First-principles data

Formula, Space group, System, Method, Remark, Result, experiment
Sn2CTe6, "C222, No. 21", -, rSCAN, -, calculated band gap 0.00 eV, -
FeBiI, "Pmn2_1, No. 31", -, PBEsol, -, lattice constant a 3.734 Å; lattice constant b 5.839 Å; lattice constant c 6.521 Å; density 9.150 g/cm³; mean distance to the nearest neighbour 2.615 Å, -
SnMgO2, "Cmc2_1, No. 36", at 1 GPa, rev-vdW-DF2, -, volume 13.6 Å³ per atom, -
CsRbF2, P4/mmm, -, PBE+D3, -, shear modulus (Hill average) 11.67 GPa; Young's modulus (Hill average) 30.16 GPa; elastic constant C11 36.99 GPa; elastic constant C12 19.23 GPa; elastic constant C13 13.48 GPa, -
beta-GaAlO3, -, +3.6% isotropic strain within the (010) plane, PBE, -, longest distance from Al to its first shell of neighbours 1.865 Å; strain normal to the (010) plane -1.626 %, -
In5GaN6, "Pmm2, No. 25", +3% isotropic strain within the (001) plane, PBE, -, "energy relative to the unstrained cell 11.28 meV/atom; mean in-plane stress, positive in tension 3.838 GPa", -
Li6SiMoO8, "Pm, No. 6", -, r2SCAN, doubtful: it includes the strain energy of another functional's geometry, energy of formation -2.49 eV per atom, -
Heusler TiFe2Sn, -, "ε_biax = -2.4% in the (001) plane, all other strains zero", r2SCAN, -, lowest optical phonon at the zone centre (negative if imaginary) 247.6 cm⁻¹, -
NbV2In, Ama2, -0.75% biaxial strain in the (001) plane, PBE, -, lattice constant a 5.034 Å; lattice constant b 6.811 Å; lattice constant c 7.754 Å; density 7.735 g/cm³; mean distance to the nearest neighbour 2.618 Å; shortest distance from Nb to its first shell of neighbours 2.580 Å, -
Mo6C5, "C2/m, No. 12", -, SCAN, doubtful: it includes the strain energy of another functional's geometry, energy of formation 0.06 eV per atom, -
Mg2Zn3S4Se, "R3m, No. 160", -, PBEsol, -, mean electron mass 0.17 electron masses, -
perovskite CsCdF3, -, -, r2SCAN, -, bulk modulus 66 GPa, "bulk modulus = 63.31 GPa (perovskite (cubic), 298 K, adiabatic, ultrasonic pulse)"